With DFT-HSE06, we obtain for the sodium copper carbide NaCuC2 (space group P4/mmm) (remark: without LO-TO splitting) a highest-frequency Γ mode without LO–TO splitting of 2047 cm^-1.

With DFT-r2SCAN, we obtain for Li2ZnSiSe4 (space group I-4) (on the lattice of Li2CdSiSe4) (remark: without LO-TO splitting) a highest-frequency Γ mode without LO–TO splitting of 399 cm^-1.

Calculations on the zinc lead oxide ZnPb3O4 (space group Pmm2) (on the lattice of ZnSn3O4) with r²SCAN+rVV10 (remark: without LO-TO splitting) yield a highest-frequency Γ mode without LO–TO splitting of 657 cm^-1.

Calculations on the copper palladium arsenide CuPdAs (space group F-43m) with PET-OMat-S (machine-learned potential) (remark: without LO-TO splitting) yield a highest-frequency Γ mode without LO–TO splitting of 193 cm^-1.

With DFT-r2SCAN, we obtain for the strontium copper oxide SrCu2O2 (space group I41/amd) (remark: without LO-TO splitting) a highest-frequency Γ mode without LO–TO splitting of 609 cm^-1.

Calculations on Ba3Ca3Bi2SbH3 (space group R32) with DFT-PBEsol (remark: without LO-TO splitting) yield a highest-frequency Γ mode without LO–TO splitting of 844 cm^-1.

With optB88-vdW, we obtain for Rb2NaRhF6 (space group Fm-3m) (remark: without LO-TO splitting) a highest-frequency Γ mode without LO–TO splitting of 533 cm^-1.

Calculations on the indium gallium aluminum antimonide In2GaAlSb4 (space group Pm) with PET-MAD-S 1.6 (machine-learned potential) (remark: without LO-TO splitting) yield a highest-frequency Γ mode without LO–TO splitting of 303 cm^-1.

With DFT-r2SCAN, we obtain for Sr3VAsO8 (space group R3m) (remark: without LO-TO splitting) a highest-frequency Γ mode without LO–TO splitting of 898 cm^-1.

With DFT-r2SCAN, we obtain for Mn3V2O8 (space group P-1) (on the lattice of Zn3V2O8) (remark: without LO-TO splitting) a highest-frequency Γ mode without LO–TO splitting of 851 cm^-1.

With DFT-HSE06, we obtain for Li2Nb2Se3S (space group P3m1) (remark: without LO-TO splitting) a highest-frequency Γ mode without LO–TO splitting of 424 cm^-1.

Calculations on LaCoGa5 (space group P4/mmm) with DFT-HSE06 (remark: without LO-TO splitting) yield a highest-frequency Γ mode without LO–TO splitting of 232 cm^-1.

Calculations on the magnesium cadmium zinc selenide MgCd2ZnSe4 (space group P3m1) with DFT-PBEsol (remark: without LO-TO splitting) yield a highest-frequency Γ mode without LO–TO splitting of 296 cm^-1.

With PET-OMAD-S (machine-learned potential), we obtain for Sn3As2SeS5 (space group P1) (remark: without LO-TO splitting) a highest-frequency Γ mode without LO–TO splitting of 340 cm^-1.

Calculations on the strontium oxide SrO3 (space group Aea2) (+4.5% shear strain between [100] and [010]) with r²SCAN+D4 (remark: without LO-TO splitting) yield a highest-frequency Γ mode without LO–TO splitting of 920 cm^-1.

With DFT-r2SCAN, we obtain for the magnesium lead zinc telluride MgPb5ZnTe7 (space group R3m) (on the lattice of MgCd5ZnTe7) (remark: without LO-TO splitting) a highest-frequency Γ mode without LO–TO splitting of 314 cm^-1.

With DFT-r2SCAN, we obtain for Sr2Ca2Cd2P2BiSb (space group Cm) (remark: without LO-TO splitting) a highest-frequency Γ mode without LO–TO splitting of 258 cm^-1.

Calculations on MgTiFe4 intermetallic (space group F-43m) with DFT-PBEsol (remark: doubtful; without LO-TO splitting) yield a highest-frequency Γ mode without LO–TO splitting of 386 cm^-1.

Calculations on BaMgZnAl (space group F-43m) (at 1.5 GPa) with DFT-HSE06 (remark: without LO-TO splitting) yield a highest-frequency Γ mode without LO–TO splitting of 202 cm^-1.

Calculations on the nickel platinum silver oxide NiPtAg2O4 (space group P2/m) (+3% uniaxial strain along [010]) with DFT-HSE06 (remark: without LO-TO splitting) yield a highest-frequency Γ mode without LO–TO splitting of 732 cm^-1.

With r²SCAN+rVV10, we obtain for NbMoS2Se2 (space group P-6m2) (remark: without LO-TO splitting) a highest-frequency Γ mode without LO–TO splitting of 399 cm^-1.

With DFT-r2SCAN, we obtain for NiAu3Al8 (space group Pm-3m) (remark: doubtful; without LO-TO splitting) a highest-frequency Γ mode without LO–TO splitting of 321 cm^-1.

With DFT-PBEsol, we obtain for Heusler TiFe2Sn (+1.8% shear strain between [001] and [110]) (remark: without LO-TO splitting) a highest-frequency Γ mode without LO–TO splitting of 275 cm^-1.

With DFT-r2SCAN, we obtain for the rubidium thallium sulfide RbTlS (space group P3m1) (remark: without LO-TO splitting) a highest-frequency Γ mode without LO–TO splitting of 210 cm^-1.